DFT results

formula; space group; functional; remark; conduction-band effective mass [m₀]
monoclinic Te4Bi3AsSe2; #8; optPBE-vdW; doubtful: the gap is so narrow that the bands may be inverted; 0.11
rhombohedral Tl3PS3; #160; MS0; -; 0.42
monoclinic SrZn2Cl6; #12; r2SCAN meta-GGA; -; 0.52
SiGeN2; Pmn21; vdW-DF2; -; 0.43
rhombohedral ordered Cd0.75Zn0.25Te; #160; r²SCAN+D4; -; 0.10
trigonal Li2BaTe2; #164; r2SCAN meta-GGA; doubtful; 0.60
trigonal LaY2LuO6; #156; SCAN+rVV10; doubtful; 1.05
trigonal KIrS2; #164; r2SCAN meta-GGA; -; 0.45
KIF2; P63/mmc; DFT (PBEsol); -; 0.83
rhombohedral LiLuSiCO6; #146; DFT (PBEsol); -; 0.92
rhombohedral Ge7S2SeTe4; #160; r2SCAN meta-GGA; doubtful: the gap is so narrow that the bands may be inverted; 0.25
CsTaOBr3Cl; P1; r2SCAN meta-GGA; doubtful; 1.83
tetragonal ordered MgS0.2Se0.8; #139; BEEF-vdW; doubtful; 0.30
triclinic ZnLuGaSe2STe; #1; TASK; -; 1.00
Ba2BO3Cl; P-3m1; r2SCAN meta-GGA; -; 0.59
tetragonal CsKCd2Cl4Br2; #139; AM05; -; 0.21
Zr4Se3S5; Cm; vdW-DF2; -; 0.52
AuAlSe2; I-42d; r²SCAN+D3(BJ); -; 0.10
rhombohedral Sr3CdC4N8; #166; TASK; -; 0.61
monoclinic Li2ZnGeS2Se2; #5; optB88-vdW; -; 0.22
hexagonal LiHfNO; #187; WC; -; 0.58
tetragonal BeZn3S4; #121; DFT-LDA; -; 0.21
tetragonal Ba4Sn3O10; #139; DFT (PBEsol); -; 0.31
Cs3WO3F3; R3; DFT (PBEsol); doubtful; 3.04
cubic Ba2ScAuO6; #225; DFT (PBEsol); doubtful; 0.53
rhombohedral Pb3MoO6; #148; DFT-LDA; -; 0.45
tetragonal AgHg2GaS4; #121; r2SCAN meta-GGA; -; 0.08
orthorhombic CuAl3Ga2O8; #44; HSE06 hybrid DFT; -; 0.34
monoclinic CsLiCdO2; #12; r2SCAN meta-GGA; -; 0.36
tetragonal BaZrN2; #122; OFR2; doubtful; 0.88
monoclinic BAl4Sb5; #8; r2SCAN meta-GGA; -; 0.28
triclinic InGa3Bi4S4; #1; BEEF-vdW; -; 0.36